Formula & System & Method & Remark & Infrared band strength per cell for out-of-plane polarisation [km/mol] \\
\hline
H–Si(111) (one Si–H bond per surface Si) & band of the symmetric C-H stretch of CH3 bonded to Si (3 modes per cell) at the reacting site after the step Si-H* + SiMe3(NMe2) → Si-SiMe3* + HNMe2, 1.2 nm² cell & DFT-PBEsol & not checked against measurements; the product may have lower forms & 7.4 \\
α-cristobalite SiO2(101) with 4.9 single silanols per nm² & band of the Hf-N stretch of NH bonded to Hf and N (mixed with the skeletal bend at NH bonded to Hf and N; one mode per cell) at the reacting site after the step O-HfCl3* + N2H4 → O-HfCl2(NHNH2)* + HCl (earlier: HfCl4 binds at O-H and loses Cl as HCl), 1.6 nm² cell & r²SCAN+rVV10 & not checked against measurements; the product may have lower forms & 11 \\